{"compound": "In5GaSb6", "space_group": "P1", "system": "point defect Pb_In (site 2 of 3), 1 in 15", "method": "PBEsol", "calculated energy of the lowest unoccupied state relative to the highest occupied state [eV]": 0.000}